Within DFT (PBE), Mo4AlSe8 in F-43m (started as F-43m) is found to have a cell volume per atom of 20.9 Å^3/atom.
ordered ScIn0.5Ga0.5O3 in No. 164 (-1.5% axial strain in the [0001] direction) was studied in DFT (PBE) (remark: without LO-TO splitting), where its highest optical phonon frequency at Γ equals 629 cm^-1.
Li2MnF4 in No. 65 ((001) biaxial strain, ε = -1%) was studied in DFT (PBEsol), where its cell volume per atom equals 11.1 Å^3/atom.
Within DFT (PBEsol), ordered Sn0.2Ge0.2Si0.6 in No. 160 is found to have an electronic DOS in a window of about ±0.2 eV centered on the Fermi energy of 0.055 states/eV per atom.
Within AM05, RuCoNiSi6 in No. 44 is found to have an electronic DOS in a window of about ±0.2 eV centered on the Fermi energy of 0.343 states/eV per atom.
Within PET-OMat-S (machine-learned potential), Ir2RuPtSi8 in Pmm2 is found to have a wavenumber of the lowest-lying optical phonon at the Brillouin zone centre (negative if imaginary) of 59.48 cm^-1.
Mg2Ge2N3Cl3 in No. 146 was studied in DFT (r2SCAN), where its CBM effective mass equals 0.43 m_0.
AuInCl4 in No. 12 was studied in B3LYP, where its calculated bandgap energy equals 2.19 eV.
CrWMoC2 in No. 160 was studied in PET-OMat-S (machine-learned potential), where its wavenumber of the lowest-lying optical phonon at the Brillouin zone centre (negative if imaginary) equals 71.89 cm^-1.
Within DFT (PBEsol), titania(B) (uniaxial [010] strain of +1.5%, laterally clamped) is found to have a nearest-neighbor distance averaged over all atoms of 1.862 Å, a minimum first-shell distance around Ti of 1.771 Å and a distance from Ti to its farthest first-shell neighbor of 2.121 Å.
Within DFT (PBE), ordered Ba0.5Sr0.5TiO3 in No. 225 ((001) biaxial strain, ε = -1.2%) (remark: doubtful) is found to have a harmonic average of the effective mass of holes over crystal directions of 1.163 m_0.
Within DFT (PBEsol), CoNi3Si4 in No. 146 (+2% axial strain in the [0001] direction) is found to have an a-axis lattice constant of 6.252 Å, a lattice parameter c of 7.799 Å, a calculated density of 6.554 g/cm3, a nearest-neighbor distance averaged over all atoms of 2.334 Å, a minimum first-shell distance around Co of 2.334 Å and a distance from Co to its farthest first-shell neighbor of 2.416 Å.